DFT-PBE predicts that VCoSi (space group No. 216) has a lattice parameter a of 5.417 Å, a density of 5.765 g/cm³, an average nearest-neighbor distance ⟨dNN⟩ of 2.346 Å, a min. Co–1NN distance of 2.346 Å and a longest center-to-vertex distance in the Co coordination polyhedron of 2.346 Å.
PBE+D3(BJ) predicts that NbSbBr (space group P3m1) (-0.5% biaxial strain in the (0001) plane) has a lattice parameter a of 3.227 Å, a c of 7.610 Å, a density of 7.127 g/cm³, an average nearest-neighbor distance ⟨dNN⟩ of 2.741 Å, a min. Sb–1NN distance of 2.966 Å and a longest center-to-vertex distance in the Sb coordination polyhedron of 3.227 Å.
DFT-PBE gives Ti₂GaAl (space group No. 123) (+1.5% biaxial strain in the (001) plane) a lattice parameter a of 2.869 Å, a c of 7.902 Å, a density of 4.914 g/cm³, an average nearest-neighbor distance ⟨dNN⟩ of 2.820 Å, a min. Ti–1NN distance of 2.809 Å and a longest center-to-vertex distance in the Ti coordination polyhedron of 2.869 Å.
PBE+D3(BJ) gives Hf₃S₄Se₂ (space group No. 164) (+1.5% biaxial strain in the (0001) plane) a lattice parameter a of 3.692 Å, a c of 17.49 Å, a density of 6.611 g/cm³, an average nearest-neighbor distance ⟨dNN⟩ of 2.576 Å, a min. Se–1NN distance of 2.676 Å and a longest center-to-vertex distance in the Se coordination polyhedron of 2.676 Å.